Calculated properties

| crystal | space group | theory | volume-normalised absorption cross-section of a small spherical particle in water over 400–700 nm [μm²/μm³] | volume-normalised absorption cross-section of a small spherical particle in water over 700–1350 nm [μm²/μm³] |
|---|---|---|---|---|
| hexagonal La2RuIn3 | P63/mmc, #194 | r2SCAN | 13 | 4.5 |
| orthorhombic LaIr | Cmcm, #63 | r2SCAN | 11 | 2.8 |
| orthorhombic La3BC3 | Cmcm, #63 | r2SCAN | 9.8 | 3.5 |
| ScZr | C2/m | r2SCAN | 14 | 5.1 |
| Ni6GaSi | P4/mmm | r2SCAN | 17 | 2.5 |
| tetragonal Na3Hg2 | P42/mnm, #136 | r2SCAN | 59 | 3.6 |
| orthorhombic HoOsB2 | Pnma, #62 | r2SCAN | 12 | 4.6 |
| SrZn2GaGe | Imm2 | r2SCAN | 10 | 6.6 |
| tetragonal LaCo2B2N | I4/mmm, #139 | r2SCAN | 16 | 4.5 |
| trigonal ZnAl2 | P-3m1, #164 | r2SCAN | 3.6 | 1.1 |
| hexagonal V12Al3C8 | P63/mcm, #193 | r2SCAN | 12 | 4.5 |
| Sc4Ru2RhIn | R-3m | r2SCAN | 17 | 5.8 |
| monoclinic Pd4B | C2/c, #15 | r2SCAN | 22 | 5.0 |
| tetragonal Ca2Zn4Ga3Ge | P-4m2, #115 | r2SCAN | 14 | 6.3 |
| orthorhombic ZrPd4Sb | Cmmm, #65 | r2SCAN | 12 | 5.2 |
| orthorhombic Zr2PtZn | Amm2, #38 | r2SCAN | 17 | 4.8 |